orthorhombic magnesium zinc selenide (Mg2Zn3Se5) (Imm2) / SevenNet-0+D3(BJ) (machine-learned potential) (remark: without LO-TO splitting) / top zone-centre optical mode: 280 1/cm
trigonal Ti5Mo4 intermetallic (P-3m1) / DFT-PBEsol (remark: without LO-TO splitting) / top zone-centre optical mode: 253 1/cm
HgCd5S2Te4 (P3m1) / PET-OMat-S (machine-learned potential) (remark: without LO-TO splitting) / top zone-centre optical mode: 256 1/cm
cubic lithium barium ruthenium oxide (LiBa2RuO6) (Fm-3m) / SevenNet-0 (machine-learned potential) (remark: without LO-TO splitting) / top zone-centre optical mode: 667 1/cm
tetragonal Fe8Co intermetallic (I4/mmm) / EAM (force field) (remark: without LO-TO splitting) / top zone-centre optical mode: 282 1/cm
Ca3Ag3AsP2 (P-6) / PET-MAD-S 1.6 (machine-learned potential) (remark: without LO-TO splitting) / top zone-centre optical mode: 251 1/cm
rhombohedral Ge2STe (R3m), (0001) plane strained biaxially by -0.75% / optB88-vdW (remark: without LO-TO splitting) / top zone-centre optical mode: 226 1/cm
hexagonal cesium dibromoiodate(I) (P6_3/mmc) / DFT-PBEsol (remark: without LO-TO splitting) / top zone-centre optical mode: 207 1/cm
tetragonal strontium iridium phosphide (SrIr4P3) (P4/mmm) / PET-OMat-S (machine-learned potential) (remark: without LO-TO splitting) / top zone-centre optical mode: 400 1/cm
tetragonal yttrium palladium telluride (YPd5Te) (P4/mmm) / MACE-MPA-0 (machine-learned potential) (remark: without LO-TO splitting) / top zone-centre optical mode: 171 1/cm
monoclinic barium indium oxide (P2_1/c) / SevenNet-l3i5 (machine-learned potential) (remark: without LO-TO splitting) / top zone-centre optical mode: 777 1/cm
monoclinic gadolinium dicarbide (C2/c) / hybrid DFT (HSE06) (remark: without LO-TO splitting) / top zone-centre optical mode: 1756 1/cm
triclinic C6F8O4 (P-1), under 3 GPa pressure / r2SCAN+D3(BJ) (remark: without LO-TO splitting) / top zone-centre optical mode: 1824 1/cm
trigonal magnesium mercury zinc telluride (Mg2HgZnTe4) (P3m1) / SevenNet-0 (machine-learned potential) (remark: without LO-TO splitting) / top zone-centre optical mode: 253 1/cm
CH3N3O2Se (P-1), at 8 GPa / rVV10 (remark: without LO-TO splitting) / top zone-centre optical mode: 3158 1/cm
monoclinic calcium lanthanum niobium oxide (Ca2LaNbO6) (P2_1/c) / MACE-MPA-0 (machine-learned potential) (remark: without LO-TO splitting) / top zone-centre optical mode: 705 1/cm